{"formula": "As2 Cs24 Sn7 Te23", "sg": "P1", "case": "(1 1 1) face", "xc": "r²SCAN", "surface energy [J/m²]": 0.2}
{"formula": "Li3 Ni2", "sg": "R-3m", "case": "(0001) face", "xc": "GGA-PBEsol", "surface energy [J/m²]": 0.7}